DFT results

Calculations on As₂Ba₂Sr [P3̄m1, trigonal] with PBEsol+D3(BJ) yield a conduction-band effective mass of 0.36 m0.
With r2SCAN+D3(BJ)-ATM, we obtain for K₂O₄Te [I4̄2m, tetragonal] a conduction-band effective mass of 0.77 m0.
With DFT-PBEsol, we obtain for Cd3Zn3S4Se2 [P3m1] a conduction-band effective mass of 0.12 m0.
Calculations on AsCs₃S₃ [R3m, rhombohedral] with TASK yield a conduction-band effective mass of 0.74 m0.
Calculations on AgCdO₃SV [P1, triclinic] with TASK yield a conduction-band effective mass of 1.84 m0.
Calculations on Cd₂S₃SeZn₂ [Pm, monoclinic] with DFT-r2SCAN yield a conduction-band effective mass of 0.16 m0.
Calculations on CaN₂Sn [I4̄2d, tetragonal] with SOGGA yield a conduction-band effective mass of 0.23 m0.
With r2SCAN+D4, we obtain for CdMgSSe₂Zn [C2, monoclinic] a conduction-band effective mass of 0.17 m0.
With DFT (LDA), we obtain for Cs₂SnTe₄Zn₂ [C2/m, monoclinic] (remark: doubtful) a conduction-band effective mass of 0.35 m0.
With DFT-PBEsol, we obtain for Cl₂CrO₂Sr₂ [I4/mmm, tetragonal] (remark: not the ground state; doubtful) a conduction-band effective mass of 0.68 m0.
With DFT-r2SCAN, we obtain for LaLuO₃ [P6̄m2, hexagonal] a conduction-band effective mass of 0.53 m0.
With DFT-PBEsol, we obtain for HfO₈P₂Sr [P3̄m1, trigonal] a conduction-band effective mass of 0.67 m0.